Co4 Cr3 Fe1 [P2/m]
functional: r2SCAN
density: 8.992 g/cm³
mean distance to the nearest neighbour: 2.391 Å
lattice constant a: 5.819 Å
lattice constant b: 4.877 Å
lattice constant c: 5.847 Å
β of the conventional cell: 95.01 °